SrLi4CTe (space group R3m), (11-20) surface plane, slab thickness = 10.6 Å
functional: r2SCAN+D3(BJ)
remark: doubtful: it includes the strain energy of another functional's geometry
γ_surf: 0.43 J/m^2

caesium oxide (space group R-3m), (11-20) surface plane, slab thickness = 10.7 Å
functional: r²SCAN
remark: doubtful: it includes the strain energy of another functional's geometry
γ_surf: 0.21 J/m^2

MgFeB4 (space group P6/mmm), (11-20) surface plane, slab thickness = 9.0 Å
functional: GGA-PBE
γ_surf: 1.76 J/m^2

Te8Se (space group C2), (100) surface plane, slab thickness = 11.1 Å
functional: GGA-PBE
remark: doubtful: it includes the strain energy of another functional's geometry
γ_surf: 0.07 J/m^2

InAlSb2 (space group P3m1), (11-20) surface plane, slab thickness = 4.5 Å
functional: GGA-PBEsol
remark: doubtful: it includes the strain energy of another functional's geometry
γ_surf: 0.42 J/m^2

SrGa4 (space group I4/mmm), (100) surface plane, slab thickness = 6.6 Å
functional: GGA-PBEsol
γ_surf: 0.81 J/m^2

Pb3Ge2Si (space group P3m1), (11-20) surface plane, slab thickness = 6.8 Å
functional: PW91
γ_surf: 0.45 J/m^2

LaCuOS (space group P4/nmm), (100) surface, 3.9 Å film
functional: r²SCAN
γ_surf: 0.83 J/m^2

Ta2WSi6 (space group C222), (001) surface plane, slab thickness = 13.1 Å
functional: GGA-PBE
γ_surf: 2.19 J/m^2

Al5P3Sb2 (space group I-4m2), (100) surface plane, slab thickness = 8.1 Å
functional: GGA-PBEsol
γ_surf: 0.74 J/m^2

NbNO (space group I4_1md), (110) surface plane, slab thickness = 5.6 Å
functional: MACE-MPA-0 (machine-learned potential)
γ_surf: 1.09 J/m^2

TiNbC2 (space group P4/mmm), (110) surface plane, slab thickness = 8.8 Å
functional: GGA-PBE
remark: doubtful: it includes the strain energy of another functional's geometry
γ_surf: 1.44 J/m^2

MgZnSe2 (space group P3m1), (11-20) surface, 4.1 Å film
functional: revPBE+D3
remark: doubtful: it includes the strain energy of another functional's geometry
γ_surf: 0.56 J/m^2

zinc-blende aluminum antimonide, (110) surface plane, slab thickness = 8.7 Å
functional: GGA-PBE
remark: doubtful: it includes the strain energy of another functional's geometry
γ_surf: 0.53 J/m^2

delafossite CuInO2 (space group R-3m), (11-20) surface, 10.1 Å film
functional: GGA-PBE
γ_surf: 0.82 J/m^2

YSc2InN4 (space group I-4m2), (100) surface plane, slab thickness = 4.7 Å
functional: PET-OMAD-S (machine-learned potential)
γ_surf: 0.98 J/m^2

rutile hafnia, (001) surface plane, slab thickness = 6.4 Å
functional: GGA-PBE
remark: doubtful: it includes the strain energy of another functional's geometry
γ_surf: 1.71 J/m^2

SrZn2As2 (space group P-3m1), (11-20) surface plane, slab thickness = 8.5 Å
functional: GGA-PBE
γ_surf: 0.53 J/m^2

Ge2SiC (space group P3m1), (11-20) surface, 3.6 Å film
functional: GGA-PBE
γ_surf: 0.51 J/m^2

GeSiP2 (space group Cm), (010) surface, 5.2 Å film
functional: PET-MAD-S 1.6 (machine-learned potential)
γ_surf: 0.93 J/m^2

TaWC2 (space group C2/m), (010) surface plane, slab thickness = 6.2 Å
functional: GGA-PBE
remark: doubtful: it includes the strain energy of another functional's geometry
γ_surf: 2.84 J/m^2

B2CS (space group R3m), (11-20) surface plane, slab thickness = 8.7 Å
functional: GGA-PBEsol
γ_surf: 1.25 J/m^2

Sc3InN4 (space group R-3m), (11-20) surface plane, slab thickness = 6.5 Å
functional: optB88-vdW
remark: doubtful: it includes the strain energy of another functional's geometry
γ_surf: 2.42 J/m^2

cobalt aluminide (space group R-3m), (10-10) surface plane, slab thickness = 4.7 Å
functional: GGA-PBE
γ_surf: 1.52 J/m^2

CaPd2As2 (space group I4/mmm), (100) surface plane, slab thickness = 6.4 Å
functional: GGA-PBEsol
γ_surf: 0.94 J/m^2

CuPt-ordered GaAlAs2 (space group R3m), (11-20) surface plane, slab thickness = 6.0 Å
functional: revPBE+D3(BJ)
remark: doubtful: it includes the strain energy of another functional's geometry
γ_surf: 1.06 J/m^2

LiCuH2 (space group I-42d), (110) surface plane, slab thickness = 4.5 Å
functional: PET-OMat-S (machine-learned potential)
γ_surf: 0.60 J/m^2

RuPdGe2 (space group Pmn21), (010) surface, 17.4 Å film
functional: GGA-PBE
γ_surf: 1.87 J/m^2

TaMoN2 (space group P6_3/mmc), (11-20) surface plane, slab thickness = 5.8 Å
functional: rev-vdW-DF2
remark: doubtful: it includes the strain energy of another functional's geometry
γ_surf: 2.86 J/m^2

NbMn (space group Cmmm), (010) surface plane, slab thickness = 11.1 Å
functional: PET-OMat-S (machine-learned potential)
γ_surf: 1.79 J/m^2

CoCu (space group R-3m), (11-20) surface plane, slab thickness = 5.0 Å
functional: PBE+rVV10L
remark: doubtful: it includes the strain energy of another functional's geometry
γ_surf: 2.27 J/m^2

FeTeS (space group Pmn2_1), (100) surface plane, slab thickness = 5.4 Å
functional: AM05
remark: doubtful
γ_surf: 1.07 J/m^2